compound & space group & functional & mass density [g/cc] & decomposition energy (negative if stable) [meV/atom] & atomisation energy per atom [eV atom⁻¹] \\
\hline
K6U2Mo4O21 & P-1 & r2SCAN+rVV10 & 4.09 & 9 & 5.61 \\